According to PBEsol, Re4 cluster adsorbed on monolayer MoSe$_{2}$ (lowest-energy isomer identified, without surface reaction) (remark: the same calculation in r2SCAN+rVV10 missed its lab check; rests on an intact structure that is metastable against reacting with the surface) has an energy gain per atom on clustering of isolated adatoms (positive if clustering is favourable) of 3.00 eV, a detachment energy of one atom to an isolated adatom of 4.45 eV, an energy per atom above the bulk-metal reference of 3.85 eV, an average binding energy per atom of the supported cluster, free-atom reference (positive = bound) of 4.93 eV and a ΔE of fission into supported clusters of size 2 and 2 of 5.43 eV.
According to LAK on r2SCAN geometries, an O atom (bonded to 2 In and 2 Ga at 1.95 to 2.28 Å) in amorphous In-Ga mixed oxide with a molar In-to-Ga ratio of 1:1 (sample 5, generated by quenching, no defect introduced) (remark: such values missed their lab check; a learned potential made the glass) has a ¹⁷O C_Q of 1.84 MHz.
At the RPBE level, a lone W adatom on the Pd-alloyed Cu(111) surface, with Pd in 25% of top-layer sites (remark: not checked against measurements; the added element's arrangement is assumed) shows an adatom migration barrier for hopping in the most favourable direction of 0.103 eV.
According to r2SCAN+rVV10, an N atom (bonded to C and W, and to Ti of the surface) of intact adsorbed W(NtBu)2(NMe2)2 on bare C54-TiSi2(001) (coverage 0.64 per nm²) (remark: the thin slab distorts; the surface is metastable, as it has a lower form; partly dissociated, with a bond stretched by over 18%; a bond of the surface opens) has an interatomic distance between bonded N and C atoms of 1.49 Å, an interatomic distance between bonded N and W atoms of 2.04 Å, a N–Ti bond length to the surface of 1.90 Å and a z coordinate relative to the highest non-hydrogen atom of the slab without adsorbate of 2.1 Å.
According to HISS, Pd on Al's site in wurtzite AlN (P63mc) (net spin 3 μB at charge 0 and 2 μB at charge -1) (remark: this method missed its lab check) has a charge-state transition level (0/-) referenced to the VBM of 2.79 eV and a charge-state transition level (0/-) under the CBM of 3.83 eV.
According to PBEsol ΔSCF on r2SCAN+rVV10 geometries, a Cl atom (bonded to Ta; Cl-Ta 2.26 Å; one of 2 alike) of intact adsorbed TaCl5 on amorphous Al$_{2}$O$_{3}$ surface with F at an areal density of 7.2 atoms/nm² (0.90 nm⁻² coverage) (remark: not checked against measurements; one small patch, and a learned potential made the glass; the surface is metastable, as it has a lower form; a bond of the surface opens) has a Cl 2p3/2 CLS relative to gas-phase TaCl$_{5}$ (Cl bonded to Ta, averaged over 5 atoms) of -0.40 eV.
According to r2SCAN+rVV10 with HSE06 band edges, an interstitial Si atom (Si$_{i}$) in ordered Mg$_{0.5}$Zn$_{0.5}$Se (P$\bar{4}$m2) (chemically ordered alloy) (remark: a lower state may be missing; the guest may have taken a host atom's site; an unsure finite-size correction; the host's gap may be too narrow) has a charge-state transition level (4+/2+) referenced to the VBM of 0.76 eV and a charge-state transition level (4+/2+) under the CBM of 2.18 eV.
According to r2SCAN + T-matrix and Boltzmann transport, W on In's site in ZnInGaO4 (R3m) (ordered model, charge +2, 1 unpaired electron, no free-carrier scattering, 1e20 defects/cm³) (remark: this method missed its lab check on dopants that give free carriers; the defect's scattering is probably a little low; leaves out scattering by the defect's spin or reorientation; the change in the bonds probably reaches beyond the atoms calculated; the real, disordered material conducts heat much less well) has a lattice thermal conductivity perpendicular to the c axis at 300 K of 19.8 W/(m·K) and a κ$_{ph}$(300 K) along c of 14.0 W/(m·K).
At the transition-state theory with Eckart tunneling on r2SCAN-D4//ωB97X-D3(BJ) level, the gas-phase protolysis Ir(CH2CHCHCH2)Cp + HCOOH → Ir(CH2CHCHCH2)(HCOO) + CpH (remark: the same calculation in ωB97M-V missed its lab check on rates) shows a log10 k$_{HPL}$ at 100 °C (k in cm³/molecule/s) of -29.1, a log10 k$_{HPL}$ at 200 °C (k in cm³/molecule/s) of -26.0, a log10 k$_{HPL}$ at 300 °C (k in cm³/molecule/s) of -23.9 and a log10 k$_{HPL}$ at 400 °C (k in cm³/molecule/s) of -22.5.
At the HSE06 on r2SCAN geometries level, 4H-SiC (P63mc) doped with cadmium to 3.0×10²¹ cm⁻³ (6.25% of the carbon sites) (neutral dopant in a periodic supercell, hexagonal site with 4 Si neighbors, undoped r2SCAN lattice parameters, 3m site symmetry, without SOC) (remark: not checked against measurements; the structure may be peculiar to so small a cell; another form is close in energy, and other methods may prefer it) shows a calculated mean energy of the third-lowest impurity band in the gap (above the valence band edge) of 3.33 eV, a calculated bottom of the third-lowest impurity band in the gap (above the valence band edge) of 3.01 eV, a calculated top of the third-lowest impurity band in the gap (above the valence band edge) of 3.81 eV, a filling of the third-lowest impurity band in the gap of 0.0 %, a share on Cd of the third-lowest impurity band in the gap of 29 % and a share on Cd's neighbors of the third-lowest impurity band in the gap of 28 %.
At the HSE06 level, V_Si near the interface of HfO$_{2}$/SiO$_{2}$ on Si(001) (in Si, 4.4 Å from interface 1 (upper Si(001) face in contact with SiO$_{2}$), site coordinated by 4 Si) (remark: one site in one model; this method missed its lab check) shows an A$_{iso}$(29Si) of the atom with the highest spin population, q = +1 of -268.4 MHz.
At the HSE06 on r2SCAN+rVV10 geometries level, (Ca, Ge) co-doped layered hexagonal AlN with 25% Ca and 25% Ge on the cation sites, layers held flat (fully relaxed, single Al$_{24}$Ca$_{12}$Ge$_{12}$N$_{48}$ SQS) (remark: this method missed its lab check) shows a calculated band gap (counting any defect levels) of 2.08 eV.